Computed values

MoMnN2 (No. 187)
functional: MACE-MPA-0 (machine-learned potential)
remark: not the ground state
bulk modulus K: 267 GPa

PtCoCu2 (R3m)
functional: SevenNet-l3i5 (machine-learned potential)
bulk modulus K: 178 GPa

Fe4ZrLaSi4 (No. 12)
functional: SevenNet-0 (machine-learned potential)
bulk modulus K: 155 GPa

TiHf4C5 (No. 166)
functional: SevenNet-l3i5 (machine-learned potential)
bulk modulus K: 242 GPa

ZrS3 (P21/m)
functional: PET-OMat-S+D3(BJ) (machine-learned potential)
bulk modulus K: 43 GPa

TiBe2 (No. 227), 9 GPa
functional: SevenNet-l3i5 (machine-learned potential)
bulk modulus K: 160 GPa

AlSbP2F2 (No. 10)
functional: PET-MAD-S 1.6 (machine-learned potential)
bulk modulus K: 56 GPa

Cd2Sn2Se3Te (No. 123)
functional: LDA
bulk modulus K: 63 GPa

Pb3C2Ge (No. 119)
functional: PET-OMAD-S (machine-learned potential)
bulk modulus K: 64 GPa

In4TeSeS2 (No. 156)
functional: PBE+D3(BJ)
bulk modulus K: 27 GPa

lonsdaleite (C) (P63/mmc)
functional: r²SCAN
bulk modulus K: 452 GPa
expt.: C (diamond, Fd-3m): bulk modulus = 440 GPa

Hf3ZrSi8 (No. 21)
functional: SevenNet-l3i5 (machine-learned potential)
bulk modulus K: 115 GPa

AlBAs2 (P-4m2)
functional: r²SCAN
bulk modulus K: 98 GPa

ZnSiN2 (No. 156)
functional: PET-OMAD-S+D3(BJ) (machine-learned potential)
bulk modulus K: 191 GPa

CdGeNBi (P3m1)
functional: PET-OMat-S (machine-learned potential)
bulk modulus K: 47 GPa

ZnPbSSe (No. 123)
functional: PBEsol
bulk modulus K: 63 GPa

AlGa2Sb3 (No. 119)
functional: LDA
bulk modulus K: 56 GPa

Al4As3Sb (No. 38)
functional: PBE
bulk modulus K: 62 GPa

Zn3Hf (No. 221)
functional: PBEsol
bulk modulus K: 116 GPa

Sn2ZrTiO4S2 (I4mm)
functional: MACE-MPA-0 (machine-learned potential)
bulk modulus K: 83 GPa

Al5ScN6 (No. 12)
functional: PBEsol
bulk modulus K: 249 GPa

wurtzite SiGe (P63mc)
functional: PBEsol
bulk modulus K: 81 GPa

SbBN2 (No. 164)
functional: rev-vdW-DF2
bulk modulus K: 69 GPa

BaSeTe (No. 9)
functional: MACE-MPA-0 (machine-learned potential)
bulk modulus K: 27 GPa